## free-standing HfO$_{2}$ slab (parent phase: polar orthorhombic Pca21, orientation: (011), cation layers: 8), without surface passivation, polar axis along [001]
r2SCAN+rVV10 results
remark: not checked against measurements; it may have no barrier to the lower form; only metastable; the k-mesh can miss a band edge
ionisation energy (polarization's positive face): 4.42 eV
ionisation energy (polarization's negative face): 6.48 eV
electron affinity (polarization's positive face): 1.75 eV
electron affinity (polarization's negative face): 3.81 eV
theoretical band gap (counting any surface states): 2.67 eV